Computed values

ωB97X-D3(BJ) gives gaseous VO(OH)2 (name: dihydroxooxovanadium) a V Hirshfeld charge of 0.65 e, a net Hirshfeld charge on the single-atom oxygen ligand of the central vanadium of -0.34 e, a sum of the O and H Hirshfeld charges in each hydroxo ligand of -0.15 e, a Hirshfeld spin population on the V atom of 1.03, an integrated spin density on the monoatomic O ligand of the central V (Hirshfeld partitioning) of -0.04 and an integrated spin density per hydroxyl ligand (Hirshfeld partitioning) of 0.01.